With r2SCAN, we obtain for NiIrW2 (Pmm2) (+3% strain along [100], no Poisson relaxation) a density of states N(E) averaged over approximately EF ± 0.2 eV of 0.632 states/eV per atom, an average Fermi velocity of 4.269 10⁵ m/s, a strain energy of 21.05 meV per atom and a uniaxial tensile stress (negative in compression) of 15.29 GPa.

Calculations on HfTiSi (P-62m) with r²SCAN+rVV10 yield a density of states N(E) averaged over approximately EF ± 0.2 eV of 0.461 states/eV per atom.

With WC, we obtain for ZnPt2Rh (Cmmm) ((001)-plane biaxial strain: -1.5%) a density of states N(E) averaged over approximately EF ± 0.2 eV of 0.789 states/eV per atom and an average Fermi velocity of 4.940 10⁵ m/s.

With MS2, we obtain for AlZnCuY (R3m) a density of states N(E) averaged over approximately EF ± 0.2 eV of 0.544 states/eV per atom and an average Fermi velocity of 5.041 10⁵ m/s.

Calculations on Al3Zn3Ag2 (R32) with LDA (remark: doubtful) yield a density of states N(E) averaged over approximately EF ± 0.2 eV of 0.171 states/eV per atom.

Calculations on WTa2SiC4 (P3m1) ((0001)-plane biaxial strain: +0.8%) with HSE06 yield a density of states N(E) averaged over approximately EF ± 0.2 eV of 0.367 states/eV per atom, a strain energy of 1.668 meV per atom and an average in-plane stress (tensile positive) of 2.697 GPa.

Calculations on TiNbGe (I4/mmm) with LDA yield a density of states N(E) averaged over approximately EF ± 0.2 eV of 0.585 states/eV per atom.

With HSE12s, we obtain for A15 Ti3Ir (Pm-3n) (+3.6% biaxial strain in the (001) plane) a density of states N(E) averaged over approximately EF ± 0.2 eV of 0.740 states/eV per atom, a strain energy of -5.492 meV per atom and an average in-plane stress (tensile positive) of 1.257 GPa.

With r2SCAN, we obtain for Al3PtRhRu (Amm2) ((001)-plane biaxial strain: -3%) a density of states N(E) averaged over approximately EF ± 0.2 eV of 0.192 states/eV per atom, a strain energy of 32.78 meV per atom and an average in-plane stress (tensile positive) of -13.76 GPa.

Calculations on AuCu3N (Pm-3m) with HSE06 yield a density of states N(E) averaged over approximately EF ± 0.2 eV of 0.298 states/eV per atom.

With PBEsol+SOC, we obtain for PdIrV (P63/mmc) (using the VIrCo cell parameters) a density of states N(E) averaged over approximately EF ± 0.2 eV of 0.896 states/eV per atom.

Calculations on SnPd2Mg2 (Immm) with BEEF-vdW yield a density of states N(E) averaged over approximately EF ± 0.2 eV of 0.451 states/eV per atom.